When As<sub>2</sub>FeAlO<sub>6</sub> in C2/m, #12 is calculated with MACE-MPA-0 (machine-learned potential) (remark: without LO-TO splitting), the top zone-centre optical mode is 778 cm-1.
When wurtzite AlAs in P63mc (+3% biaxial strain in the (0001) plane) is calculated with rev-vdW-DF2, the energy relative to the unstrained structure is 19.51 meV atom⁻¹ and the mean biaxial stress (tension positive) is 4.220 GPa.
When CoNiO<sub>2</sub> in R-3m, #166 (+1.5% uniaxial strain along [0001]) is calculated with GGA-PBEsol, the a-axis lattice constant is 2.826 angstrom, the length of lattice vector c is 15.28 angstrom, the volumetric mass density is 7.054 g/cm³, the average nearest-neighbour interatomic distance is 2.061 angstrom, the smallest first-neighbour distance of nickel is 2.053 angstrom and the largest Ni–ligand distance in the first coordination shell is 2.053 angstrom.
When B2 rubidium chloride (+2% biaxial strain in the (111) plane) is calculated with HSE06 hybrid DFT, the calculated E<sub>g</sub> (direct) is 6.075 eV. When unstrained RbCl (rocksalt, Fm-3m) is measured, the band gap is 8.2 eV (80 K, direct, Γ15(3/2)-Γ1 interband threshold, optical absorption).
When ordered Hf<sub>0.5</sub>Ti<sub>0.5</sub>GeO<sub>4</sub> in Pmm2, #25 (+1% uniaxial strain along [010]) is calculated with PBE+D3(BJ), the largest O–ligand distance in the first coordination shell is 2.239 angstrom and the average transverse strain is -0.213 %.
When W<sub>4</sub>N<sub>3</sub> in I4/mmm, #139 is calculated with SevenNet-0 (machine-learned potential) (remark: without LO-TO splitting), the top zone-centre optical mode is 457 cm-1.
When Pb<sub>2</sub>TiSnO<sub>6</sub> in P4/mmm, #123 is calculated with GGA-PBEsol, the calculated electronic band gap is 1.79 eV.
We ran GGA-PBEsol on vacancy-ordered double perovskite cesium hexaiodostannate(IV) (+1% uniaxial strain along [001]) (remark: without LO-TO splitting) and found that its top zone-centre optical mode is 157 cm-1.
We ran MACE-MPA-0 (machine-learned potential) on Ag<sub>2</sub>In in Cm, #8 (+2.4% biaxial strain in the (001) plane) (remark: doubtful) and found that its energy relative to the unstrained structure is -19.43 meV atom⁻¹ and its mean biaxial stress (tension positive) is -0.515 GPa.
When SrZn<sub>2</sub>PAs in P3m1, #156 is calculated with MACE-MPA-0 (machine-learned potential), the formation energy is -0.68 eV per atom.
When ordered Hf<sub>0.5</sub>Zr<sub>0.5</sub>Ge<sub>0.5</sub>Si<sub>0.5</sub>O<sub>4</sub> in I-4, #82 (+1.5% uniaxial strain along [100]) is calculated with HSE06@PBE, the calculated E<sub>g</sub> (direct) is 6.199 eV.
We ran rVV10 on ordered Sn<sub>0.5</sub>Ge<sub>0.5</sub>Te in Pmn2<sub>1</sub>, #31 (-1.5% biaxial strain in the (010) plane) and found that its a-axis lattice constant is 4.331 angstrom, its unit-cell parameter b is 12.33 angstrom, its length of lattice vector c is 4.682 angstrom, its volumetric mass density is 5.931 g/cm³, its average nearest-neighbour interatomic distance is 2.921 angstrom and its smallest first-neighbour distance of tellurium is 2.813 angstrom.